{"compound": "acid hydrolysis of the Si-O bond in Si(OH)F2-OH by aqueous H3O⁺", "system": "with 3 extra explicit water molecules and 1 M etchant, via an associative route", "method": "B3LYP-D4/C-PCM", "remark": "this method missed its lab check; probably too high, as the hydronium must stay beside the bond", "Gibbs energy rise at 25 °C (between the two points that set ωB97M-V's barrier) [kJ/mol]": 54.8}